Calculated properties

Task: estimate the PBEsol result for anatase-type TiO2 with Ti-site co-doping by 4 Zn and 8 Sb per 12 formula units (lowest arrangement found, stress-free, space group Cm, the ideal anatase cell's axes a ≤ b) (remark: the same calculation in r2SCAN+rVV10 missed its lab check; the gap is narrow, which makes responses unsure).
Answer: relative contribution of the soft mode to the lattice dielectric constant along a 0.30, Δε_soft/ε_ion along b 0.15 and ratio of the soft-mode dielectric strength to the ionic permittivity along c 0.20